Calculated properties

1. I* on Ir(111): rev-vdW-DF2 shortest bond from adsorbate I to surface Ir 2.72 Å